Calculated properties

At the PBEsol on HSE06 bands + spin-orbit coupling level, electron transport in hexagonal cadmium telluride shows a highest phonon energy ħω_max of 21 meV.

According to r2SCAN meta-GGA, Ni$_3$In$_2$Sn in #191 has a highest phonon energy ħω_max of 33 meV.

At the PBEsol on HSE06 bands level, electrons in 2H-YCuO2 in P63/mmc shows a highest phonon energy ħω_max of 89 meV.

At the r2SCAN meta-GGA level, CaRh$_2$Ge$_2$ in #139 shows a highest phonon energy ħω_max of 33 meV.

According to r2SCAN meta-GGA, La2RhSi3 in P6/mmm has a highest phonon energy ħω_max of 52 meV.

At the r2SCAN meta-GGA level, Ba$_3$Ti$_2$O$_6$ in #139 shows a highest phonon energy ħω_max of 77 meV.

According to PBEsol on HSE06 bands + spin-orbit coupling, holes in 2H-zinc sulphide has a highest phonon energy ħω_max of 43 meV.

At the r2SCAN meta-GGA level, Nd$_3$Pt$_2$ in #148 shows a highest phonon energy ħω_max of 17 meV.

According to r2SCAN meta-GGA, ScTeS in #63 has a highest phonon energy ħω_max of 38 meV.

According to r2SCAN meta-GGA, MgPd6Bi in P4/mmm has a highest phonon energy ħω_max of 30 meV.

According to r2SCAN meta-GGA, C15 LaPt$_2$ has a highest phonon energy ħω_max of 24 meV.

According to r2SCAN meta-GGA, Ti3N in P6322 has a highest phonon energy ħω_max of 73 meV.

According to r2SCAN meta-GGA, Sr$_2$PdAuAs$_2$ in #187 has a highest phonon energy ħω_max of 28 meV.

According to PBEsol + spin-orbit coupling, MoPt$_2$ in #71 has a highest phonon energy ħω_max of 29 meV.

According to r2SCAN meta-GGA, BaRhPdSn$_2$ in #129 has a highest phonon energy ħω_max of 24 meV.

According to r2SCAN meta-GGA, Zr$_4$SiN$_2$ in #63 has a highest phonon energy ħω_max of 66 meV.

According to r2SCAN meta-GGA, LuAu$_4$ in #87 has a highest phonon energy ħω_max of 18 meV.